First-principles data

an antiparallel bilayer of HfSe2 midway between AbC AcB and AbC BaC stacking, at -4% biaxial strain, sites lettered from the bottom, anions in capitals / rev-vdW-DF2 (remark: not checked against measurements; rough, as the gap is nearly or fully closed; sensitive to the choice of valence shells) / energy relative to AbC AcB stacking 12.04 meV per unit cell / interlayer spacing between the facing atomic planes 3.169 Å
bilayer ZrSe2 (antiparallel, midway between AbC AcB and AbC BaC), anion positions in capital letters, lowest atomic plane first / optB86b-vdW (remark: not checked against measurements; sensitive to the choice of valence shells) / energy relative to AbC AcB stacking 13.03 meV per unit cell / interlayer spacing between the facing atomic planes 3.157 Å
an antiparallel bilayer of SnS2 with its upper layer shifted 5/12 of the cell's long diagonal from AbC CbA stacking, at +4% biaxial strain, sites lettered from the bottom, anions in capitals, AbC AcB is at 1/3 / r2SCAN+rVV10 (remark: not checked against measurements) / energy relative to AbC AcB stacking 12.49 meV per unit cell / interlayer spacing between the facing atomic planes 3.058 Å / electrostatic potential step (vacuum above minus below) 10.4 mV
antiparallel-stacked bilayer HfS2 (AbC CbA), biaxial strain ε = -4%, site order: bottom to top, uppercase = anion / LDA (remark: not checked against measurements) / energy relative to AbC AcB stacking 50.95 meV per unit cell / interlayer spacing between the facing atomic planes 3.316 Å
bilayer SnSe2 (antiparallel, midway between AbC AcB and AbC BaC), biaxial strain ε = +4%, site order: bottom to top, uppercase = anion / r2SCAN+rVV10 (remark: not checked against measurements) / energy relative to AbC AcB stacking 27.46 meV per unit cell / interlayer spacing between the facing atomic planes 3.141 Å